Calculated properties

At the DFT (r2SCAN) level, the (010) surface of Hf2ZrTiN2 (space group Amm2) (7.5 Å film) shows an electronic DOS in a window of about ±0.2 eV centered on the Fermi energy of 0.736 states/eV per atom.
At the mBEEF level, Y2InN (space group Cmcm, No. 63) shows an electronic DOS in a window of about ±0.2 eV centered on the Fermi energy of 0.688 states/eV per atom.
At the optPBE-vdW level, the Pt2NiCu3 (001) surface (space group I41/amd, No. 141) (5.5 Å thick film) shows an electronic DOS in a window of about ±0.2 eV centered on the Fermi energy of 0.993 states/eV per atom, a spin polarization around the Fermi energy of -54.36 % and a highest spin magnetic moment among all atomic sites of 0.584 μ_B.
At the BEEF-vdW level, the A15 Fe (001) surface (11.6 Å thick film) shows an electronic DOS in a window of about ±0.2 eV centered on the Fermi energy of 0.990 states/eV per atom, a spin polarization around the Fermi energy of -37.54 % and a highest spin magnetic moment among all atomic sites of 2.943 μ_B.
At the optPBE-vdW level, the Ta3Ge2 (100) surface (space group P4/mbm, No. 127) (13.6 Å thick film) shows an electronic DOS in a window of about ±0.2 eV centered on the Fermi energy of 0.514 states/eV per atom.
According to DFT (PBEsol), the Ta4W5 (101) surface (space group I4/mmm, No. 139) (12.1 Å thick film) has an electronic DOS in a window of about ±0.2 eV centered on the Fermi energy of 0.802 states/eV per atom.
At the DFT (PBEsol) level, the Pt3Cu2 (110) surface (space group P4/m, No. 83) (17.2 Å thick film) shows an electronic DOS in a window of about ±0.2 eV centered on the Fermi energy of 0.968 states/eV per atom.
According to hybrid DFT (HSE06), a (001) film of CaIn2Ir4Ge4 (about 13 Å thick (on the ordered crystal's own axes), with Sn for the outermost Ge) has an electronic DOS in a window of about ±0.2 eV centered on the Fermi energy of 0.350 states/eV per atom.
According to DFT (PBEsol), Mo2CSi (space group P-6m2, No. 187) has an electronic DOS in a window of about ±0.2 eV centered on the Fermi energy of 0.403 states/eV per atom, a mean carrier speed at the Fermi energy of 4.189 10⁵ m/s, a GH of 159.0 GPa, an E_VRH of 399.9 GPa, a c11 of 421.1 GPa and a c12 of 179.2 GPa.
According to vdW-DF3-opt1, a (100) thin film of Sc2Te (~8 Å thick, outermost Sc replaced by In) has an electronic DOS in a window of about ±0.2 eV centered on the Fermi energy of 0.970 states/eV per atom.
According to hybrid DFT (HSE06), Zr5CN4 (space group Immm, No. 71) has an electronic DOS in a window of about ±0.2 eV centered on the Fermi energy of 0.276 states/eV per atom.
According to LDA+SOC, the UReB4 (010) surface (space group Cmmm, No. 65) (13.9 Å thick film) has an electronic DOS in a window of about ±0.2 eV centered on the Fermi energy of 0.802 states/eV per atom.
According to DFT (r2SCAN), the Ti2Sn (001) surface (space group I4/mmm, No. 139) (18.0 Å thick film) has an electronic DOS in a window of about ±0.2 eV centered on the Fermi energy of 1.392 states/eV per atom.
According to DFT (r2SCAN), Ru2CoAg (space group P3m1, No. 156) has an electronic DOS in a window of about ±0.2 eV centered on the Fermi energy of 0.821 states/eV per atom, a mean carrier speed at the Fermi energy of 4.038 10⁵ m/s, a spin polarization around the Fermi energy of -0.25 %, a GH of 77.29 GPa, an E_VRH of 205.3 GPa and a c11 of 352.9 GPa.
At the DFT (r2SCAN) level, the Mg8Pd2Sn3 (100) surface (space group Cmmm, No. 65) (8.7 Å thick film) (remark: doubtful) shows an electronic DOS in a window of about ±0.2 eV centered on the Fermi energy of 0.346 states/eV per atom.
At the HISS level, Au2GaSb (space group I-42d, No. 122) shows an electronic DOS in a window of about ±0.2 eV centered on the Fermi energy of 0.336 states/eV per atom.